According to r2SCAN meta-GGA, RbReO3Cl (space group P21/m) (remark: doubtful) has a mean distance between the rhenium site and the 2 closest atoms of 1.718 Å.